We ran hybrid DFT (HSE06) on MoInF6 (R-3) and found that its max. abs. magnetic moment per Mo atom (within atomic spheres) is 1.77 Bohr magnetons.
We ran hybrid DFT (HSE06) on Li3W(PO4)2 (C2/m) and found that its max. abs. magnetic moment per W atom (within atomic spheres) is 1.53 Bohr magnetons.
When Mn2Na2Br7 (C2/m) is calculated with hybrid DFT (HSE06), the max. abs. magnetic moment per Mn atom (within atomic spheres) is 4.24 Bohr magnetons and the max. abs. magnetic moment per Br atom (within atomic spheres) is 0.13 Bohr magnetons.
When GaLa3Si3 (Imm2) is calculated with hybrid DFT (HSE06), the max. abs. magnetic moment per La atom (within atomic spheres) is 0.15 Bohr magnetons.
When NiZnTe3O8 (C2) is calculated with hybrid DFT (HSE06), the max. abs. magnetic moment per Ni atom (within atomic spheres) is 1.72 Bohr magnetons.
When NiMn5O12 (C2/m) is calculated with hybrid DFT (HSE06), the max. abs. magnetic moment per Mn atom (within atomic spheres) is 2.69 Bohr magnetons.
We ran hybrid DFT (HSE06) on VF4 (Pnnm) and found that its max. abs. magnetic moment per V atom (within atomic spheres) is 0.73 Bohr magnetons.
When Ta2FeSr3O9 (C2/m) is calculated with hybrid DFT (HSE06), the max. abs. magnetic moment per Fe atom (within atomic spheres) is 3.47 Bohr magnetons.
We ran hybrid DFT (HSE06) on Ag3Zr2F14 (P-1) and found that its max. abs. magnetic moment per Ag atom (within atomic spheres) is 0.66 Bohr magnetons.
We ran hybrid DFT (HSE06) on CuCaP2O7 (P-1) and found that its max. abs. magnetic moment per Cu atom (within atomic spheres) is 0.80 Bohr magnetons.
When SnMnRb2Br6 (Fm-3m) is calculated with hybrid DFT (HSE06), the max. abs. magnetic moment per Mn atom (within atomic spheres) is 4.51 Bohr magnetons.
When V4SiTe4 (Pbam) is calculated with hybrid DFT (HSE06), the max. abs. magnetic moment per V atom (within atomic spheres) is 1.74 Bohr magnetons.
We ran hybrid DFT (HSE06) on RbCoFe2Br8 (P1) and found that its max. abs. magnetic moment per Fe atom (within atomic spheres) is 3.91 Bohr magnetons, its max. abs. magnetic moment per Co atom (within atomic spheres) is 2.63 Bohr magnetons and its max. abs. magnetic moment per Br atom (within atomic spheres) is 0.16 Bohr magnetons.
When IrSbXeF12 (Cc) is calculated with hybrid DFT (HSE06), the max. abs. magnetic moment per Ir atom (within atomic spheres) is 0.91 Bohr magnetons and the max. abs. magnetic moment per F atom (within atomic spheres) is 0.19 Bohr magnetons.
We ran hybrid DFT (HSE06) on BaCuCO3F2 (P6_3/m) and found that its max. abs. magnetic moment per Cu atom (within atomic spheres) is 0.80 Bohr magnetons.
We ran hybrid DFT (HSE06) on MnVO4 (Imma) and found that its max. abs. magnetic moment per Mn atom (within atomic spheres) is 3.29 Bohr magnetons.